DFT results

Within MACE-MPA-0 (machine-learned potential), Ba4PbHf5O15 (P4/mmm) is found to have an incompressibility of 163 GPa.

CsCl-type InTe was studied in DFT-LDA, where its incompressibility equals 49 GPa. Measurements on InTe (Pm-3m) find a bulk modulus of 90.2 GPa (8-coordinate, high-pressure phase).

Ge₂Si (C2/m, No. 12) was studied in PET-OMAD-S (machine-learned potential), where its incompressibility equals 71 GPa.

Within r2SCAN meta-GGA, HfTiC₂ (P4/mmm, No. 123) is found to have an incompressibility of 252 GPa.

Si₄Ge₅C (R3m, No. 160) was studied in PET-MAD-S 1.6 (machine-learned potential), where its incompressibility equals 87 GPa.

LaSc₂FeO₆ (R3, No. 146) was studied in PET-OMat-S (machine-learned potential), where its incompressibility equals 145 GPa.

Within DFT (PBE), ZnO (P6₃mc, No. 186) is found to have an incompressibility of 129 GPa. Experimentally, ZnO (wurtzite, P63mc) has a bulk modulus of 144 GPa (Voigt average from measured single-crystal stiffnesses).

Within PET-OMat-S (machine-learned potential), NbIrAl₂ (I4̄m2, No. 119) is found to have an incompressibility of 171 GPa.

Within r2SCAN meta-GGA, zincblende SiGe is found to have an incompressibility of 86 GPa.

Within PET-OMat-S (machine-learned potential), MgCoO₂ (R3̄m, No. 166) is found to have an incompressibility of 145 GPa.

Within DFT (PBE), Pt (Fm-3m) is found to have an incompressibility of 249 GPa. In experiments on it, the bulk modulus is 278.3 GPa (300 K).

Within PET-OMat-S (machine-learned potential), Sc2YN3 (I4/mmm) is found to have an incompressibility of 174 GPa.

CdZnSi2O6 (R3) was studied in MACE-MPA-0 (machine-learned potential), where its incompressibility equals 105 GPa.

LiAgH₂ (R3̄m, No. 166) was studied in PBE+D3, where its incompressibility equals 36 GPa.

Sc₄YAlN₆ (C2/m, No. 12) was studied in SevenNet-l3i5 (machine-learned potential), where its incompressibility equals 190 GPa.

κ-carbide AlCo₃C was studied in DFT (PBEsol), where its incompressibility equals 257 GPa.